DFT results

polar o-phase (Pca21) Hf$_{0.5}$Zr$_{0.5}$O$_{2}$ (111) film with 5 layers of metal ions and vacuum on both sides, polar axis c, Hf and Zr in alternate planes, at -1.5% biaxial strain, with 1 × (OH⁻ added on the positive face and H⁺ added on the negative face) per 44 Å² cell by r2SCAN+rVV10 (remark: not checked against measurements; sensitive to the arrangement of H; the k-mesh can miss a band edge) → surface ionization energy at the positive end of the polarization 6.61 eV, ionization potential (IP) of the negative polar face 6.20 eV, electron affinity E$_{vac}$ − E$_{C}$ on the side with positive bound polarization charge 2.35 eV, electron affinity (negative polarization face) 1.94 eV, theoretical band gap E$_{g}$ (counting any surface states) 4.26 eV